At the LAK level, the point defect Fe$_{Co}$ in CoNiSi$_{4}$ (Pmmn) (1 in 4) shows a N(E) within ~0.4 eV of E$_{F}$ of 0.219 states/eV per atom. According to PBEsol, a sheet of F$_{12}$MnSb$_{2}$ has a largest atomic spin magnetic moment of 4.138 μ_B. At the PET-OMat-S (machine-learned potential) level, the point defect Ge$_{V}$ in BS$_{4}$V (I$\bar{4}$) (1 in 5) shows a substitution energy of 1.42 eV. According to PBEsol, a (11$\bar{2}$0) slab of C$_{2}$SiTi (P3m1) (4.9 Å film) has a mean nearest-neighbor separation of 1.868 Å, a distance between the top and bottom atomic planes of the slab of 3.471 Å and a minimum distance between any two atoms of 1.796 Å. At the LDA level, the neutral point defect Ge$_{i}$ in ordered Si$_{2.5}$Ge$_{0.5}$N$_{4}$ (Pm) (28-atom cell, from the pure elements) (remark: doubtful: it includes the strain energy of another functional's geometry) shows a formation energy of 5.07 eV. At the PBEsol level, the (010) surface of ZrCoH3 (Cmcm) (15.4 Å film) shows a distance between the top and bottom atomic planes of the slab of 14.35 Å and a minimum distance between any two atoms of 1.550 Å. At the PBE+U level, a sheet of CdCl$_{4}$Mn (P2/m) (2 layers) shows a largest atomic spin magnetic moment of 4.643 μ_B. According to PBEsol, the (001) surface of rutile TiO2 (P42/mnm) (8.9 Å film) has a conduction band minimum below the vacuum level of 3.95 eV. In experiments on TiO2 (rutile, P42/mnm), the electron affinity is 4 eV.